First-principles data

We ran SevenNet-0 (machine-learned potential) on Pt2WGa (Fm-3m) and found that its formation energy per atom is -0.2 eV atom⁻¹.